Calculated properties

Formula, Space group, System, Method, Remark, Result
NSe2O, P-1, at 0.5 GPa, r2SCAN+D3(BJ), without LO-TO splitting, highest optical phonon frequency at Γ 854 cm-1
AgH₄MoNS₄, I4̄, -, HSE06+D3, -, computed VBM–CBM gap 2.13 eV
Ti3Ni2Zn3, P-62m, -, r²SCAN, -, E_f -0.31 eV/atom
TaNb₆Au, Pm3̄, -, PBEsol, -, minimum optical phonon frequency ω_min at the Γ point (imaginary modes negative) 95.76 cm-1
YPd₇, Fm3̄m, -, r²SCAN, -, density of states within about 0.2 eV of the Fermi energy 0.982 states/eV per atom
ZnCd₄S₄Te, I4̄, -, HSE06, -, minimum optical phonon frequency ω_min at the Γ point (imaginary modes negative) 53.02 cm-1
Ca₆HfO₈, Fm3̄m, -, AM05, -, V/N 14.3 A^3/atom
BaZn₂MgSi₂O₈, P3̄, -, mTASK, -, effective mass of electrons 0.42 m_e